When HgCdSnSe3 [P3m1] is calculated with LDA (remark: without LO-TO splitting), the highest optical phonon frequency at Γ is 187 cm⁻¹.
We ran PBE on BiCdS2Br [C2/m] and found that its calculated minimum direct band gap is 1.715 eV.